hafnium orthosilicate (HfSiO4) in I4_1/amd, No. 141, hafnium monovacancy (V_Hf), charge +1, spin 1/2, about C1 symmetry, nucleus: O with 1 Si at 1.70 Å and 1 Hf at 2.34 Å, with the most spin by r2SCAN on HSE06 geometries (remark: the state is in doubt) → ¹⁷O quadrupole coupling constant -12.9 MHz, net spin within the atom's Voronoi cell 0.797 electrons
Si-H bond oxidation by H2O2 in water (SiGe cluster model Si(GeH3)2(SiH3)-H), 3 extra explicit H2O, [etchant] = 1 M, multistep oxidation pathway by ωB97M-V/SMD//B3LYP-D4 (remark: this method missed its lab check; in ωB97M-V/SMD it lies below a neighboring minimum, so is no barrier from that side) → Gibbs free energy of the first transition state (Si-O bond formation and 2 H transfers) relative to the separated reactants at 25 °C 102.6 kJ/mol
indium gallium zinc oxide (InGaZnO4) in P2/m, No. 10, zinc–hydrogen defect pair (Zn_Ga–H_i), Ga and Zn ordered in rows, charge +1, spin 1/2, about C1 symmetry, nucleus: O with 2 Ga at 1.90 to 2.14 Å and 2 Zn at 1.98 to 2.02 Å, 2.62 Å from the atom with the most spin by DD-PBE0 on HSE06 geometries → Fermi contact hyperfine coupling a_iso of ¹⁷O -12.3 MHz, axial component of the ¹⁷O hyperfine tensor, (A∥ − A_iso)/2 -13.2 MHz, ¹⁷O quadrupole coupling constant -2.53 MHz, net spin within the atom's Voronoi cell 0.074 electrons
H-covered Si(110) surface, apart from the reacting sites, reaction SiH4(g) → SiH3* + H* (dissociative adsorption) at two bonded surface atoms (bare Si and bare Si), surface cell area 1.25 nm² by transition-state theory on HSE06-D3(BJ)//r2SCAN+rVV10 with a CCSD(T) cluster correction (remark: r2SCAN+rVV10 missed its lab check on barriers) → base-10 logarithm of the per-site rate (s⁻¹, per free site) of barrier crossing from the gas at 1 Torr and 400 °C 0.9, base-10 logarithm of the per-site rate (s⁻¹, per free site) of barrier crossing from the gas at 1 Torr and 600 °C 1.3, base-10 logarithm of the per-site rate (s⁻¹, per free site) of barrier crossing from the gas at 1 Torr and 800 °C 1.6, base-10 logarithm of the per-site rate (s⁻¹, per free site) of barrier crossing from the gas at 1 Torr and 1000 °C 1.9, log10 of the surface reaction rate constant in s⁻¹, starting from the adsorbed state, at 400 °C 8.5, log10 of the surface reaction rate constant in s⁻¹, starting from the adsorbed state, at 600 °C 9.3
MoCl4* + SiI3* → MoCl3* + SiClI3* step on the (112) surface of tetragonal MoSi2 with Si termination by rev-vdW-DF2 (remark: the surface itself rearranges; further bonds break past the saddle) → Mo-Cl bond length in the transition state (breaking bond) 2.40 Å, Cl–Si distance in the transition state, forming bond 2.96 Å, modulus of the imaginary harmonic frequency of the transition structure on a rigid slab 53 cm-1, net Bader charge of the adsorbate at the transition state -1.37 e, zero-point energy correction to the forward activation energy -0.02 eV
monoclinic hafnium dioxide, nickel interstitial (Ni_i), charge +1, spin 1/2, about Ci symmetry, nucleus: Ni with 4 O at 1.98 to 1.99 Å and 2 Hf at 2.47 to 2.48 Å, part of the defect and with the most spin by PBEsol on HSE06 geometries → net spin within the atom's Voronoi cell 0.795 electrons
hydroxylated α-cristobalite SiO2(101) (single silanols, 4.9 OH/nm²), F atom (in C2H5F4W; bonded to W) of the adsorbed product of the step O-WF5* + BEt3 → O-WEtF4* + BEt2F (earlier: WF6 binds at O-H and loses F as HF), surface concentration Γ = 0.61 nm⁻² by PBEsol ΔSCF on r2SCAN+rVV10 geometries (remark: not checked against measurements; the product may have lower forms; less sure, as electrons probably drifted into a level that the hole pulls down) → F 1s binding energy shift relative to F bonded to W in gas-phase WF6 -1.44 eV
regular Si-O bond near the interface of orthorhombic Hf0.5Zr0.5O2(100) on amorphous SiO2, 0.6 Å into the amorphous SiO2 from interface 1, total charge 0, reaction: among the atoms of Si-O + H2O, a step that breaks Hf-O, Hf-O and O-H and forms Hf-O and O-H by HSE06 hybrid DFT (remark: one path at one site in one model; not checked against measurements) → reaction energy 1.48 eV
amorphous phase of In-Ga-Zn-O with 2:1:1 cation stoichiometry, In atom (bonded to 4 O and 1 H; to 5 O without the defect; 1.80 Å from the defect) at an O vacancy holding two H (charge +2; as one H on metal and a hydroxyl; the missing O was bonded to 1 In, 1 Ga and 2 Zn; nearest metals In at 1.8 Å, Zn at 2.0 Å, Zn at 2.2 Å, Ga at 2.4 Å and Zn at 3.6 Å) by r2SCAN meta-GGA (remark: not checked against measurements; a learned potential made the glass; without the cell's charged background, about 0.2 eV higher per unit of positive charge; with the core hole its sign may differ) → initial-state In 1s binding energy relative to the average for indium in the defect-free film 0.73 eV, initial-state In 1s core-level shift (CLS) from the same atom's binding energy in the pristine structure 0.71 eV
gallium(III) arsenide (GaAs), oxygen–vacancy defect pair (O_As–V_Ga), charge -1, spin 1/2, about Cs symmetry, nucleus: Ga with 4 As at 2.46 to 2.50 Å, 2.47 Å from the atom with the most spin, mean of 2 alike by HSE06 hybrid DFT (remark: the isotropic part lacks core polarization) → Fermi contact term for ⁶⁹Ga 34.6 MHz, dipolar hyperfine coupling T(⁶⁹Ga) (A∥ = A_iso + 2T) 11.6 MHz
a-InGaO (In:Ga = 1:5), Ga atom (bonded to 4 O at 1.80 to 1.91 Å), no defects, quench #2 by HSE06 on r2SCAN geometries (remark: such values missed their lab check; a learned potential made the glass) → ⁷¹Ga C_Q 16.7 MHz
ferroelectric t-PbTiO3(001) (P4mm) between (001)-oriented platinum plates with no voltage across them, 17 cation planes thick, ending in TiO2, fcc Pt strained to fit the film, abrupt single-domain model, with Nb in place of all the outermost cations at its top interface, polarized away from the top interface, planes counted from the interface that the polarization points away from by r2SCAN+rVV10 (remark: not checked against measurements) → plane-resolved DOS at E = E_F in cation plane no. 7 5.2e-06 per eV per cation, plane-resolved DOS at E = E_F in cation plane no. 8 5.7e-07 per eV per cation, plane-resolved DOS at E = E_F in cation plane no. 9 1.4e-06 per eV per cation, plane-resolved DOS at E = E_F in cation plane no. 10 3.1e-06 per eV per cation, plane-resolved DOS at E = E_F in cation plane no. 11 2.7e-05 per eV per cation, plane-resolved DOS at E = E_F in cation plane no. 12 3.9e-05 per eV per cation
Mn monomer on Ru(0001) by transition-state theory on RPBE with r2SCAN+rVV10's prefactor (remark: the same calculation in r2SCAN+rVV10 missed its lab check on barriers) → k_hop per path along the easiest direction (T = 25 °C) 4.9e+09 s⁻¹, k_hop per path along the easiest direction (T = 100 °C) 1.7e+10 s⁻¹, k_hop per path along the easiest direction (T = 250 °C) 6.8e+10 s⁻¹
first transition state in the aqueous cleavage of the Si-Si bond of Si(OH)3-SiH3 (a cluster model of silicon) by acid hydrolysis with H3O⁺, 3 further explicit waters, etchant at 1 mol/L, associative path; at this point: Si-O forms and H transfer by B3LYP-D4/C-PCM → Si–Si(leaving group) distance 2.340 Å, magnitude of the unstable-mode frequency 67 cm-1, forming Si–O bond distance 2.203 Å, forming bond–leaving group bond angle 84 °
thermal ALD of Mo on Mo(110) from MoO2Cl2, then SiH(CH3)3, doses: 10 Pa for 2 s then 100 Pa for 10 s, with 5 s purges by a mean-field microkinetic model on RPBE//rev-vdW-DF2 (worse than guessing on published processes) (remark: this model missed its lab check; some by-products' volatility is assumed; saturation is unsure, as dense layers rebuild the surface; no growth of Mo, with solid SiO2 favoured; that may be false, as this functional puts deposition too far uphill) → net Mo growth per cycle at 400 °C 0.00 atoms/nm²
the gas-phase ion-pair formation e⁻ + CF3OCF=CF2 → CF3OCCF2⁺ + F⁻ + e⁻, parent molecule: perfluoro(methyl vinyl ether) by CCSD(T)//ωB97X-D3(BJ) (remark: not checked against measurements) → thermodynamic energy threshold E_thr at 0 K 10.86 eV
aqueous reaction CH3C(O)OOH + H16Si10 (SMILES [SiH2]1[SiH]2[SiH2][SiH]3[SiH2][SiH]1[SiH2][SiH]([SiH2]2)[SiH2]3) → CH3COOH + H16OSi10 (SMILES O[SiH]1[SiH]2[SiH2][SiH]3[SiH2][SiH]([SiH2]2)[SiH2][SiH]1[SiH2]3), 1 M in pure H2O, no dissociation, no explicit solvent waters by PBE0-D3(BJ)/SMD//B3LYP-D4 (remark: checked against only a few measurements) → G(products) − G(reactants) at 25 °C -396.0 kJ/mol
iridium monosilicide (IrSi) in Pnma, No. 62, free-standing wire, 0.58 nm across and running along [010],, modeled as a periodic Ir3Si3 cell of 6 atoms by r2SCAN meta-GGA (remark: this method missed its lab check on elements' work functions; magnetic here, unlike the bulk, perhaps spuriously) → work function 4.50 eV
cubic BAs in F-43m, Cr on B's site, neutral, 3 unpaired electrons, 1e20 defects/cm³, 300 K, relaxation-time approximation by PBEsol (partly with r2SCAN force constants) + T-matrix and Boltzmann transport (remark: the same calculation in r2SCAN missed its lab check; leaves out scattering by the defect's spin or reorientation; from a small supercell, whose images affect the defect strongly; rough, as an atom is too loosely held to be harmonic) → phonon frequency f_50 at 50% of the accumulated κ_ph 5.6 THz, mean free path below which phonons carry 50% of the heat 53 nm
Sn at the coincidence boundary between Cu (111) and hexagonal wurtzite AlN (0001) terminated by Al, Γ = 1/0.72 atoms/nm², 13:9 interface supercell, twisted by 13.9°, AlN lattice strained -2.2% and -2.2% by DFT (PBEsol) (remark: the same calculation in r2SCAN missed its lab check; an idealized interface, with no sites tried inside the AlN; the conductor would break within itself first) → Rice-Wang ΔW_sep per solute, solute retained on the cleaved Cu surface (< 0 embrittling) -1.14 eV
stack of α-In2Se3-type In2S3 (fourfold side up), α-In2Se3-type In2S3 (fourfold side down) and α-In2Se3-type In2S3 (fourfold side down) (bottom to top) in AcBbA BaAcB AbBcA stacking, site order: bottom to top, uppercase = anion by rev-vdW-DF2 with spin-orbit coupling (remark: not checked against measurements; rough, as the gap is nearly or fully closed) → valence band maximum at 0.29 of the way from Γ to M relative to the upper vacuum level -7.187 eV, proportion of the valence-band-edge state localised in layer 1 from the bottom 0.00 %, proportion of the valence-band-edge state localised in layer 2 from the bottom 0.00 %, proportion of the valence-band-edge state localised in layer 3 from the bottom 100 %, E_CBM(0.07 Γ→K) − E_vac (top side) -7.219 eV, CBM weight on layer 1 from the bottom 9 %
(01-12) surface of InF3, reaction In* + F* + H(Me2amd)(g) → In(Me2amd)* + HF(g) (Me2amd = N,N'-dimethylacetamidinate) at a top In atom (originally bonded to 6 F), surface unit cell of 1.17 nm² by HSE06-D3(BJ)//r2SCAN+rVV10 (remark: not checked against measurements) → energy change on ligand uptake -0.79 eV
reaction Rh(cod)(Cp)* → Rh(cyclo[CH2CH2CHCHCH2CHCHCH])(Cp)* + H* on Rh(211), cod: 1,5-cyclooctadiene by harmonic transition-state theory on RPBE//rev-vdW-DF2 (remark: the reactant is unbound in this method, so this means little) → log10(k_f/s⁻¹) at 200 °C 8.6, log10(k_f/s⁻¹) at 300 °C 9.4, log10(k_f/s⁻¹) at 400 °C 9.9
a-TiO2 with an OH site density of 4.1 sites/nm², tetrakis(dimethylamido)hafnium adsorbed on a full inhibitor layer of aniline (bound by aniline + OH* → C6H6N* + H2O; 2.7 per nm²), cell footprint 1.46 nm², gas pressure set to 10 Pa by transition-state theory on HSE06-D3(BJ)//r2SCAN+rVV10 (remark: not checked against measurements; one patch of a glass that a learned potential made; with estimated vibrations) → log₁₀ of the equilibrium fractional surface coverage of the undissociated molecule at 250 °C, reactions excluded 0.0